| crystal | theory | Ea from the adsorbed reactant [eV] | transition-state energy referenced to the vapour-phase reactant [eV] |
|---|---|---|---|
| HN(CH₃)₂* → N(CH₃)₂* + H* on Mo(110) | RPBE//rev-vdW-DF2 | 1.05 | 0.57 |